1. Sr2CdTeO6 (010) surface (space group C2/m), 5.7 Å film: HSE06 hybrid DFT conduction band minimum below the vacuum level 4.03 eV
2. tetragonal WO3 (101) surface (space group P4/ncc), 6.6 Å film: HSE03 conduction band minimum below the vacuum level 6.08 eV [observed: WO3 (P21/c): electron affinity = 6.4 eV]
3. Cs2Ga2As2O (space group C2/m), (110) surface, 7.6 Å film: DFT-LDA conduction band minimum below the vacuum level 1.91 eV
4. ordered InTe0.5S0.5 (space group R3m), 2D sheet, 3 layers: r2SCAN+D3(BJ) (remark: doubtful) conduction band minimum below the vacuum level 5.33 eV
5. PbB2Se4 (space group I422), (100) surface, 3.7 Å film: TASK conduction band minimum below the vacuum level 3.79 eV
6. LaPtSbO6 (11-20) surface (space group P312), 10.5 Å film: r2SCAN meta-GGA conduction band minimum below the vacuum level 5.09 eV
7. SbSeCl, 2D sheet: r2SCAN+D3(BJ) (remark: doubtful) conduction band minimum below the vacuum level 4.39 eV
8. PdGeS3 (space group Cmc21), 2D sheet, 3 layers: r2SCAN+rVV10 (remark: doubtful: the cell may not be fully relaxed) conduction band minimum below the vacuum level 4.83 eV
9. Ra2CaWO6 (110) surface (space group Fm-3m), 6.0 Å film: r2SCAN meta-GGA conduction band minimum below the vacuum level 2.09 eV
10. Hg2ZnSe3 (space group P3m1), (11-20) surface, 8.4 Å film: PBEsol+D3(BJ) conduction band minimum below the vacuum level 4.58 eV
11. ordered In0.875Ga0.125Se0.625S0.375, 2D sheet: EV93 (remark: doubtful) conduction band minimum below the vacuum level 3.73 eV
12. Sn2HgS3 (100) surface (space group I4/mmm), 7.9 Å film: r2SCAN+SOC conduction band minimum below the vacuum level 3.54 eV
13. InB2P2As (11-20) surface (space group P3m1), 3.5 Å film: DFT (PBEsol) conduction band minimum below the vacuum level 4.25 eV
14. Rb2PdO2 (010) surface (space group Immm), 12.3 Å film: r2SCAN+D3(BJ)-ATM conduction band minimum below the vacuum level 1.35 eV
15. GaTaO4 (010) surface (space group Pna21), 9.3 Å film: HSE06 hybrid DFT conduction band minimum below the vacuum level 4.24 eV
16. YScInN3 (010) surface (space group Pmmn), 7.1 Å film: r2SCAN meta-GGA conduction band minimum below the vacuum level 2.31 eV
17. Mg2GeSi2O8 (001) surface (space group C2/m), 7.6 Å film: DFT (PBEsol) conduction band minimum below the vacuum level 4.55 eV
18. FrScSe2 (11-20) surface (space group P63/mmc), 10.0 Å film: HSE06 hybrid DFT conduction band minimum below the vacuum level 1.84 eV
19. baddeleyite-type ScOF (010) surface, 5.1 Å film: r2SCAN meta-GGA conduction band minimum below the vacuum level 0.88 eV
20. ordered Mg0.4Zn0.6S0.8Te0.2 (11-20) surface (space group R3m), 7.9 Å film: DFT (PBEsol) conduction band minimum below the vacuum level 3.54 eV
21. SrV3O8 (100) surface (space group C2/m), 4.3 Å film: HSE06 hybrid DFT (remark: doubtful: differences from other cells or methods may come from unequal k-meshes, smearings or other settings) conduction band minimum below the vacuum level 5.34 eV
22. RbCrSe2 (space group R-3m), (11-20) surface, 7.6 Å film: HISS conduction band minimum below the vacuum level 3.01 eV
23. Cs2CuAuBr6 (space group I4/mmm), (100) surface, 7.5 Å film: r2SCAN meta-GGA conduction band minimum below the vacuum level 5.12 eV
24. AgCu2PSe4 (100) surface (space group I-42m), 5.7 Å film: HSE06 hybrid DFT conduction band minimum below the vacuum level 3.48 eV